{"formula": "Ni2Al2Co2TaTi", "sg": "No. 8", "xc": "BEEF-vdW", "density of electronic states g(E) within roughly 0.4 eV on either side of the Fermi level [states/eV per atom]": 0.670}
{"formula": "AgAuLaGe2", "sg": "No. 119", "xc": "DFT-PBEsol", "density of electronic states g(E) within roughly 0.4 eV on either side of the Fermi level [states/eV per atom]": 0.270, "VRH shear modulus G [GPa]": 46.16, "Hill-averaged Young's modulus [GPa]": 120.0, "stiffness matrix element C11 [GPa]": 157.9, "stiffness matrix element C12 [GPa]": 52.52, "stiffness matrix element C13 [GPa]": 81.45}
{"formula": "InCuPd2", "sg": "No. 156", "case": "Pd-site Li (Li_Pd) (next to 3 In and 9 Pd), 12.5% Li", "xc": "hybrid DFT (HSE06)", "density of electronic states g(E) within roughly 0.4 eV on either side of the Fermi level [states/eV per atom]": 0.329}
{"formula": "W2MoN3", "sg": "P1", "case": "neutral Mo vacancy, 36-atom cell", "xc": "r²SCAN+SOC", "density of electronic states g(E) within roughly 0.4 eV on either side of the Fermi level [states/eV per atom]": 0.447}